Computed values

| formula | symmetry | case | functional | remark | result |
|---|---|---|---|---|---|
| PdAgF4 | C2/m | (100) surface, 14.3 Å film | HSE06 | - | electronic density of states near the Fermi level (within about 0.2 eV) 0.127 states/eV per atom |
| NiTe | R3m, no. 160 | sheet, 2 layers | LDA | - | electronic density of states near the Fermi level (within about 0.2 eV) 0.786 states/eV per atom |
| Ru3Ir2Ni | P3m1 | - | r2SCAN | - | formation enthalpy 0.05 eV per atom |
| ordered Rb2Al0.5In2.5 | I4mm, no. 107 | - | PBEsol | - | V/N 36.0 Å^3/atom |
| Ni5Co5Cu | Cm, no. 8 | - | HSE06 | - | electronic density of states near the Fermi level (within about 0.4 eV) 0.294 states/eV per atom; DOS spin polarization near E_F -30.61 %; maximum local spin moment 2.146 Bohr magnetons |
| orthorhombic AgGaS2 | - | Sb-for-S substitution (site 2 of 2), 1 in 16 | HSE06 | - | length of lattice vector a 6.792 Å; lattice constant b 8.126 Å; c lattice constant 6.485 Å; mean dopant-site bond length (CN = 4) 2.676 Å; relative change in mean atomic volume 2.361 % |
| V14MoIr | P4/mmm, no. 123 | - | SOGGA | - | electronic density of states near the Fermi level (within about 0.4 eV) 1.328 states/eV per atom |
| Au6Ag5Sn | C2/m | - | r2SCAN | - | electronic density of states near the Fermi level (within about 0.4 eV) 0.272 states/eV per atom |
| Ti4CrCN4 | C2/m, no. 12 | - | WC | not the ground state | electronic density of states near the Fermi level (within about 0.4 eV) 0.436 states/eV per atom; DOS spin polarization near E_F 9.48 %; maximum local spin moment 2.087 Bohr magnetons |
| Zr2TiVN4 | R3m, no. 160 | (11-20) surface plane, 6.2 Å film | optPBE-vdW | - | work function 3.42 eV |
| Sr2FeO3 | Immm, no. 71 | (001) surface plane, 12.4 Å film | HSE06 | doubtful | electron affinity 1.00 eV |
| Hf5AlSn2 | C2/c | Ti substituting for Hf (15-fold site), 1 in 20 | r2SCAN | - | electronic density of states near the Fermi level (within about 0.4 eV) 0.773 states/eV per atom |